First-principles data

At the PBEsol+SOC level, Hf8CoRhZn2 (space group I4/mmm, no. 139) (remark: doubtful: it includes the strain energy of another functional's geometry) shows an enthalpy of mixing ΔH_mix from the P4/mmm end members Hf4RhZn and Hf4CoZn of 11.17 meV per atom.